{"formula": "carbon-doped oxide (SiCOH) with one CH3 for every three Si (amorphous Si₃₀C₁₀O₅₅H₃₀ model)", "case": "reaction Si-O + H2O → Si-OH + H-O of one molecule with one Si-O bond, a single typical 1.6 Å bond between the attacked Si (bound to 4 O) and the leaving O (bound to 2 Si, bond angle 145°)", "xc": "rev-vdW-DF2 on r²SCAN+rVV10 geometries", "remark": "not checked against measurements; the glass is a bond-switching model", "energy of the molecule beside the bond before it reacts (relative to the free gas and the empty glass) [eV]": -0.26}
{"formula": "BPSG dielectric containing three boron and two phosphorus atoms per 14 silicon atoms (represented by Si₂₈B₆P₄O₇₅)", "case": "reaction Si-O + HF → Si-F + H-O of one molecule with one Si-O bond, one 1.61 Å bond screened for low product energy, nearest neighbours 4 O for the attacked Si and 1 B plus 1 Si for the leaving O, whose bond angle is 130°", "xc": "PBE0-D3(BJ) on r²SCAN+rVV10 geometries", "remark": "not checked against measurements; the glass is a bond-switching model", "energy of the molecule beside the bond before it reacts (relative to the free gas and the empty glass) [eV]": -0.18}
{"formula": "SiOₓ (amorphous, x = 1.5, cell formula Si₄₄O₆₆)", "case": "reaction Si-O + H2O → Si-OH + H-O of one molecule with one Si-O bond, a single typical 1.6 Å bond between the attacked Si (bound to 4 O) and the leaving O (bound to 2 Si, bond angle 156°)", "xc": "PBE0-D3(BJ) on r²SCAN+rVV10 geometries", "remark": "not checked against measurements; the glass is a bond-switching model", "energy of the molecule beside the bond before it reacts (relative to the free gas and the empty glass) [eV]": 0.12}
{"formula": "FSG dielectric (SiOF) with [F] = 7 at.% (Si₃₆F₈O₆₈)", "case": "reaction Si-F + HF → Si-F + HF of one molecule with one Si-F bond, for one representative 1.58 Å bond, attacked Si with Si–F 1.58 Å and Si–O 1.60, 1.60 and 1.61 Å, leaving F bonded to 1 Si", "xc": "rev-vdW-DF2 on r²SCAN+rVV10 geometries", "remark": "not checked against measurements; the glass is a bond-switching model", "energy of the molecule beside the bond before it reacts (relative to the free gas and the empty glass) [eV]": -0.29}
{"formula": "BSG oxide with a 4:15 B-to-Si atomic ratio (simulation cell Si₃₀B₈O₇₂)", "case": "reaction B-O + NH3 → B-NH2 + H-O of one molecule with one B-O bond, attack on B with 3 O ligands, at one bond of length 1.36 Å selected for a low TS, leaving O attached to 1 B and 1 Si at 141° relative to the bond", "xc": "PBE0-D3(BJ) on r²SCAN+rVV10 geometries", "remark": "not checked against measurements; the glass is a bond-switching model", "energy of the molecule beside the bond before it reacts (relative to the free gas and the empty glass) [eV]": -1.07}
{"formula": "non-crystalline Zn₂SiO₄", "case": "reaction Si-O + HF → Si-F + H-O of one molecule with one Si-O bond, at a representative 1.63 Å Si–O bond, with the attacked Si coordinated by 4 O, and the leaving O by 1 Si and 2 Zn at 122° and 129° to that bond", "xc": "rev-vdW-DF2 on r²SCAN+rVV10 geometries", "remark": "not checked against measurements; a learned potential made the glass; other bonds change too; the search is unsure in glasses with a metal; the molecule is no longer intact at the start", "energy of the molecule beside the bond before it reacts (relative to the free gas and the empty glass) [eV]": 1.42}
{"formula": "amorphous hydrogenated silicon carbonitride (a-SiCN:H) containing 39 at.% hydrogen (Si₃₆N₂₂C₂₈H₅₄ model)", "case": "reaction Si-H + CH3OH → Si-OCH3 + H2 of one molecule with one Si-H bond, r(Si–H) = 1.49 Å, one bond selected for low E_TS, attacked Si CN = 1 (H) + 2 (N) + 1 (C), leaving H CN = 1 (Si)", "xc": "r²SCAN on r²SCAN+rVV10 geometries", "remark": "not checked against measurements; the glass is a bond-switching model", "energy of the molecule beside the bond before it reacts (relative to the free gas and the empty glass) [eV]": -0.28}
{"formula": "non-crystalline HfSiO₄", "case": "reaction Hf-O + NH3 → Hf-NH2 + H-O of one molecule with one Hf-O bond, at one Hf–O–Hf bridge of 107° chosen for a low-energy transition state and product, scissile bond 1.97 Å, 6 O around the attacked Hf, 2 Hf around the leaving O", "xc": "PBE0-D3(BJ) on r²SCAN+rVV10 geometries", "remark": "not checked against measurements; a learned potential made the glass; other bonds change too; the search is unsure in glasses with a metal", "energy of the molecule beside the bond before it reacts (relative to the free gas and the empty glass) [eV]": -1.76}
{"formula": "non-crystalline Al₂SiO₅", "case": "reaction Si-O + H2O → Si-OH + H-O of one molecule with one Si-O bond, one site selected for a low-lying product, d(Si–O) = 1.61 Å, ∠Si–O–Al = 113°, attacked Si with 4 O neighbors, leaving O with 1 Si and 1 Al", "xc": "r²SCAN+rVV10", "remark": "not checked against measurements; a learned potential made the glass; other bonds change too; the search is unsure in glasses with a metal", "energy of the molecule beside the bond before it reacts (relative to the free gas and the empty glass) [eV]": -1.72}
{"formula": "porous organosilicate glass (SiCOH) with a CH3:Si ratio of 2:3 (Si₂₇C₁₈O₄₅H₅₄ model)", "case": "reaction Si-O + HBr → Si-Br + H-O of one molecule with one Si-O bond, attack at the Si of one SiO3C1 unit, 1.64 Å bond picked for low saddle-point energy, leaving O shared by 2 Si with a bridging angle of 128°", "xc": "r²SCAN+rVV10", "remark": "not checked against measurements; the glass is a bond-switching model", "energy of the molecule beside the bond before it reacts (relative to the free gas and the empty glass) [eV]": -0.34}
{"formula": "phosphosilicate glass (PSG) with P:Si = 1:8 (Si₃₂P₄O₇₄ model)", "case": "reaction Si-O + HF → Si-F + H-O of one molecule with one Si-O bond, for one 1.62 Å Si–O bond chosen for its low-energy transition state, attacked Si coordinated by 4 O, leaving O by 2 Si, Si–O–Si angle 132°", "xc": "rev-vdW-DF2 on r²SCAN+rVV10 geometries", "remark": "not checked against measurements; the glass is a bond-switching model", "energy of the molecule beside the bond before it reacts (relative to the free gas and the empty glass) [eV]": -0.54}
{"formula": "organosilicate glass (SiCOH) with 25% of its bridges as Si-CH₂-Si (Si₃₂C₁₆O₄₈H₃₂ model)", "case": "reaction Si-O + H2O → Si-OH + H-O of one molecule with one Si-O bond, one representative site, d(Si–O) = 1.63 Å, ∠Si–O–Si = 145°, attacked Si bound to 2 O + 2 C, leaving O to 2 Si", "xc": "r²SCAN+rVV10", "remark": "not checked against measurements; the glass is a bond-switching model", "energy of the molecule beside the bond before it reacts (relative to the free gas and the empty glass) [eV]": -0.55}
{"formula": "a-Si:H (10% H, H₁₂Si₁₀₈ cell)", "case": "reaction Si-H + H2 → Si-H + H2 of one molecule with one Si-H bond, at one 1.5 Å bond picked for a low product, with the attacked Si bonded to 1 H and 3 Si, and the leaving H to 1 Si", "xc": "r²SCAN on r²SCAN+rVV10 geometries", "remark": "not checked against measurements; a learned potential made the glass; some cells of the glass have a lower form; counted from a lower form of the glass", "energy of the molecule beside the bond before it reacts (relative to the free gas and the empty glass) [eV]": -0.03}
{"formula": "non-crystalline Hf₂Si₂O₅N₂", "case": "reaction Si-O + H2O → Si-OH + H-O of one molecule with one Si-O bond, single site chosen for a low-energy TS and product: bond length 1.62 Å, Si under attack bound to 3 O and 1 N, departing O bound to 2 Si with a bond angle of 132°", "xc": "r²SCAN on r²SCAN+rVV10 geometries", "remark": "not checked against measurements; a learned potential made the glass; other bonds change too; the search is unsure in glasses with a metal; includes a lasting rearrangement of the glass", "energy of the molecule beside the bond before it reacts (relative to the free gas and the empty glass) [eV]": -1.25}
{"formula": "methylated silica glass (SiCOH) with equal numbers of methyl groups and Si atoms (simulation cell Si₂₂C₂₂O₃₃H₆₆)", "case": "reaction Si-CH3 + H2 → Si-H + CH4 of one molecule with one Si-CH3 bond, scission of one 1.86 Å bond chosen for its low-lying transition state, with 2 O and 2 C around the attacked silicon and 3 H and 1 Si around the leaving carbon, whose other bonds lie 110°, 111° and 112° from it", "xc": "PBE0-D3(BJ) on r²SCAN+rVV10 geometries", "remark": "not checked against measurements; the glass is a bond-switching model", "energy of the molecule beside the bond before it reacts (relative to the free gas and the empty glass) [eV]": -0.09}
{"formula": "Si₂₈B₂₄N₅₄C₈H₁₀ model of amorphous SiBCN with 8 at.% hydrogen", "case": "reaction Si-N + H2O → Si-OH + H-N of one molecule with one Si-N bond, single representative site, Si-N length 1.71 Å, attacked Si coordination 3 N + 1 C, leaving N coordination 1 H + 2 Si, angles at N of 114 and 128 deg to the bond", "xc": "rev-vdW-DF2 on r²SCAN+rVV10 geometries", "remark": "not checked against measurements; the glass is a bond-switching model; this glass's gap and easiest reactions may be those of defects", "energy of the molecule beside the bond before it reacts (relative to the free gas and the empty glass) [eV]": -0.64}